First-principles data

r2SCAN run on trinickel silicide (Ni₃Si) in Pm-3m, Be diffusion via vacancies, substituting for Ni, as a complex with a vacant Ni site finished: q_Bader(Be) at the transition state = 1.53 e, μ(Be) at the transition state = 0 μB, transition-state relaxation volume = -3.3 Å3, minimum Be-Ni distance at the transition state = 2.30 Å, minimum Be-Si distance at the transition state = 2.54 Å
r2SCAN run on titanium aluminum carbide (Ti₂AlC) in P6₃/mmc, Be-for-Ti substitution (Be_{Ti}) finished: net Bader charge of beryllium = 1.59 e, Be site moment, m(Be) = 0 μB, relaxation volume = -3.7 Å3, nearest Be–C separation = 1.90 Å
r2SCAN run on wurtzite beryllium oxide, B-for-Be substitution (B_{Be}), defect charge of -1 finished: Be Bader charge (mean of 2 atoms, 2.7 Å from defect centre) = 1.72 e, Be Bader charge (mean of 2 atoms, 2.8 Å from defect centre) = 1.72 e, net atomic charge from Bader analysis for one Be atom 3.3 Å from the center of the defect = 1.72 e, Be Bader charge (mean of 2 atoms, 3.4 Å from defect centre) = 1.72 e, O Bader charge (mean of 2 atoms, 3.6 Å from defect centre) = -1.72 e